Calculated properties

1. indium phosphide InP, Mg_i, +2 charge state, 1 × 10²⁰ defects per cm³, excluding phonon scattering by free carriers: HSE06 (partly with r2SCAN force constants) + T-matrix and Boltzmann transport (remark: the same calculation in r2SCAN missed its lab check on dopants that give free carriers; the defect's scattering is probably a little low) mode-averaged phonon-defect scattering rate at ν = 0.5 THz 0.014 ns⁻¹, mode-averaged phonon-defect scattering rate at ν = 1 THz 0.49 ns⁻¹, mode-averaged phonon-defect scattering rate at ν = 1.5 THz 8.1 ns⁻¹, mode-averaged phonon-defect scattering rate at ν = 2 THz 53 ns⁻¹, mode-averaged phonon-defect scattering rate at ν = 3 THz 74 ns⁻¹
2. OH-terminated amorphous SiO2 (4.1 OH nm⁻²), MoCl5 adsorbed on a full inhibitor layer of pivalic acid (bound by tBuCOOH + OH* → C5H9O2* + H2O; 2.8 per nm²), A = 1.45 nm² per cell: transition-state theory on r2SCAN+rVV10 (remark: not checked against measurements; one patch of a glass that a learned potential made; the slab has a lower form; with estimated vibrations) activation energy for molecular desorption from the Arrhenius equation at 400 °C 0.86 eV, base-10 logarithm of the Arrhenius A factor for non-dissociative desorption in s⁻¹ at 400 °C 17.6, log10 of the first-order rate constant for molecular desorption in s⁻¹ at 250 °C 9.2, log10 of the first-order rate constant for molecular desorption in s⁻¹ at 400 °C 11.1, log10 of the first-order rate constant for molecular desorption in s⁻¹ at 550 °C 12.3
3. gaseous CrF5, name: chromium pentafluoride: ωB97M-V without VV10//ωB97X-D3(BJ) (remark: not checked against measurements) mean electronic polarisability at zero frequency 6.43 Å³
4. single palladium adatom on suspended monolayer MoS2 (1H polytype) without defects: RPBE on r2SCAN+rVV10 geometries (remark: the same calculation in r2SCAN+rVV10 missed its lab check) binding energy at the global-minimum site with respect to the free atom, positive if bound 1.52 eV
5. reaction Si(CH3)(N(C(CH3)(NCH(CH3)2))(CH(CH3)2))* → iPr-amd* + SiCH3* on Cu(111), iPr-amd: N,N'-diisopropylacetamidinate: harmonic transition-state theory on r2SCAN+rVV10//rev-vdW-DF2 (remark: the same calculation in rev-vdW-DF2 missed its lab check on barriers) log10 k_fwd (s⁻¹) at 200 °C 7.8, log10 k_fwd (s⁻¹) at 300 °C 8.6, log10 k_fwd (s⁻¹) at 400 °C 9.1, log₁₀(k_−1/s⁻¹), reverse step, per site with θ = 1 for each reacting adsorbate, T = 300 °C 8.3
6. α-Al2O3 (R-3c), N on O's site next to a vacancy of O, charge +2, spin 1/2, about C1 symmetry, nucleus: Al with 4 O at 1.80 to 1.92 Å and 1 N at 1.92 Å, 1.92 Å from the atom with the most spin: r2SCAN on HSE06 geometries (remark: the isotropic part lacks core polarization) isotropic ²⁷Al HFCC -20.9 MHz, axial part b of the aluminum-27 hyperfine interaction (A∥ = A_iso + 2b) 1.08 MHz
7. a-GaZnO (Ga:Zn = 1:1), H atom (neighbours Zn at 2.08 Å (which has 3 O); nearest O at 2.37 and 2.62 Å; H at 0.764 Å) at an O vacancy holding two H (charge +1; as H2; the missing O was bonded to 2 Ga and 2 Zn; nearest metals Ga at 1.9 Å, Zn at 2.4 Å, Zn at 3.0 Å, Zn at 3.0 Å and Ga at 3.1 Å): HSE06 on r2SCAN geometries (remark: not checked against measurements; a learned potential made the glass; this form is never the stable one in HSE06) isotropic part of the ¹H hyperfine tensor 52.1 MHz, ¹H hyperfine coupling tensor principal component (smallest in magnitude) 50.3 MHz, ¹H HFCC (intermediate-magnitude principal component) 50.9 MHz, ¹H HFCC (largest-magnitude principal component) 55.2 MHz
8. an extra Bi atom in amorphous Al2O3, charge 0, mean over cells' lowest sites: r2SCAN (remark: not checked against measurements; a learned potential made the glass) insertion energy relative to bulk Bi 3.63 eV, E_sol (ref. free Bi atom) 1.35 eV
9. Re(0001) whose terrace holds 8.6 F atoms per nm², etch step *ReF3 + *F → ReF4(g) (the Re is an adatom, and takes F from the terrace), surface area of 1.05 nm² per cell: RPBE//r2SCAN+rVV10 (remark: not checked against measurements; the open-shell product is less sure) maximum energy climb along the path through desorption, from any state to a later one 2.28 eV
10. one Mo atom on substrate-free monolayer 1H-WS2 with an isolated O_S point defect in the top S sublayer: HSE06+rVV10 on r2SCAN+rVV10 geometries (remark: not checked against measurements; from below, a trap on the path costs more to leave; assumes that the spin changes freely) penetration barrier from above, relative to the landing site 3.23 eV, through-sheet diffusion barrier from below, starting at the landing site 2.87 eV
11. vapor-phase conversion of RhCl(CO)2 and BH3 into RhH(CO)2 and BH2Cl by exchange of ligands: PBE0-D3(BJ)//ωB97X-D3(BJ) (remark: not checked against measurements) TS enthalpy at 298 K relative to separated reactants (singlet pathway, step 2 of 2) -139.4 kJ mol⁻¹
12. AlEt3 adsorbed on bare β-Ga2O3(010), molecularly adsorbed at 0.73 per nm²: r2SCAN+rVV10 (remark: partly dissociated, with a bond stretched by over 18%; the surface is metastable, as it has a lower form; at best metastable, as a reacted form is lower in r2SCAN+rVV10) shortest C_ads–Ga_surf bond distance 2.06 angstrom, shortest Al_ads–O_surf bond distance 1.79 angstrom, largest change in Al-C bond length on adsorption 0.480 angstrom, largest change in C-H bond length on adsorption 0.027 angstrom
13. gaseous MoClBr⁻, sextet, anion of: bromochloromolybdenum: ωB97X-D3(BJ) Hirshfeld charge on Mo 0.01 e, Hirshfeld charge on Cl -0.50 e, Hirshfeld charge on Br -0.51 e, Hirshfeld spin on Mo 4.70, Hirshfeld spin on Cl 0.15, Hirshfeld spin on Br 0.16
14. free-standing (110) slab of tetragonal (P42/nmc) HfO2 with 2 cation layers, indices based on a 3.6 × 3.6 × 5.2 Å unit cell, bare surfaces, symmetry preserved: LDA on r2SCAN+rVV10 geometries (remark: not checked against measurements) bulk energy of the parent phase with respect to monoclinic P21/c bulk 114.6 meV per cation
15. the gas-phase reaction Ge(OiPr)4 + NH3 → Ge(NH2)(OiPr)3 + iPrOH: transition-state theory on ωB97M-V//PBE0-D3(BJ) (remark: not checked against measurements; the barrier from the reactants' complex may be much higher) log10(k_obs/s⁻¹) under pseudo-first-order conditions, 100 Pa co-reactant, 200 °C -6.8, log10(k_obs/s⁻¹) under pseudo-first-order conditions, 100 Pa co-reactant, 300 °C -5.2, log10(k_obs/s⁻¹) under pseudo-first-order conditions, 100 Pa co-reactant, 400 °C -4.2
16. clean Si(111)-2×2 with adatoms, band of the symmetric Sn-H stretch of SnH3 bonded to Si (one mode per cell) at the reacting site after the step SnH4(g) → SnH3* + H* (at an adatom and the nearest rest atom (bare Si and bare Si)), in-plane cell area of 1.5 nm²: rev-vdW-DF2 (remark: the product may have lower forms) harm. freq. 1813 cm^-1